Task: estimate the SCAN result for TeCrO6 (Amm2) (on the lattice of WCrO6) (remark: doubtful).
Answer: near-Fermi-level density of states (DOS, window half-width ≈ 0.2 eV) 0.126 states/eV per atom

Q: What does LDA (VWN) give for a sheet of IrRuCl6?
A: The near-Fermi-level density of states (DOS, window half-width ≈ 0.2 eV) is 0.892 states/eV per atom, the spin polarization around the Fermi energy is -84.47 % and the largest atomic spin magnetic moment is 0.584 μ_B.

Task: estimate the DFT (PBEsol) result for Bi$_3$Se$_2$S (P$\bar{3}$m1, #164) (remark: doubtful).
Answer: near-Fermi-level density of states (DOS, window half-width ≈ 0.2 eV) 0.476 states/eV per atom

Task: estimate the WC result for YNi$_2$B$_2$C (I4/mmm, #139) (remark: doubtful).
Answer: near-Fermi-level density of states (DOS, window half-width ≈ 0.2 eV) 0.474 states/eV per atom